We ran OFR2 on the lutetium palladium platinum silicide Lu₂Pd₅PtSi (Cm) (remark: doubtful: it includes the strain energy of another functional's geometry) and found that its enthalpy of formation is -0.91 eV per atom.

We ran PET-OMat-S (machine-learned potential) on Sc₄PTe₄ (I4/m) (remark: without LO-TO splitting) and found that its maximum zone-center phonon frequency (no LO-TO splitting) is 322 cm^-1.

When CS₂ (P4₂/mnm) is calculated with rVV10, the average volume per atom is 25.6 Å³/atom.

We ran WC on the silver gold lead oxide AgAuPbO₂ (C2/c) (remark: doubtful: it includes the strain energy of another functional's geometry) and found that its enthalpy of formation is -0.48 eV per atom.